Calculated properties

Within HSE06 on r2SCAN+rVV10 geometries, a substrate-free Hf0.5Zr0.5O2 film 5 cation layers thick, cut parallel to the (112) plane of the tetragonal P42/nmc crystal (indices in the a, b, c = 3.6, 3.6, 5.2 Å setting, Hf/Zr alternating plane by plane, adsorbate-free) (remark: not checked against measurements) is found to have a parent-crystal ΔE vs. bulk monoclinic (P21/c) of 124.8 meV per cation.
Within r2SCAN on r2SCAN+rVV10 geometries, a substrate-free HfO2 film 6 cation layers thick, cut parallel to the (110) plane of the tetragonal P42/nmc crystal (indexed in a 3.6 × 3.6 × 5.2 Å basis, double-sided replacement of oxygen with NH, 2 per side per 26 Å² cell) (remark: not checked against measurements) is found to have a parent-crystal ΔE vs. bulk monoclinic (P21/c) of 147.5 meV per cation.
a free-standing (112) film of 8 cation layers cut from tetragonal (P42/nmc) ZrO2 (indexed on a 3.6 × 3.6 × 5.2 Å cell, with 1 NH3 taken up on each face per 37 Å² cell) was studied in one-shot HSE06 on r2SCAN+rVV10 orbitals and geometries (remark: not checked against measurements), where its parent-crystal ΔE vs. bulk monoclinic (P21/c) equals 96.6 meV per cation.